Computed values

formula & symmetry & system & method & d$_{min}$(Mo–Ge), q = -2 [Å] & off-center distance of the Mo dopant, charge state -2 [Å] \\
\hline
ordered GeSe$_{0.75}$S$_{0.25}$ & P$\bar{1}$ & substitutional Mo impurity at the Ge site (Mo$_{Ge}$), an ordered alloy, on the 2i site with 1 S + 2 Se neighbours at a mean 2.53 Å & r²SCAN+rVV10 & 2.48 & 0.86 \\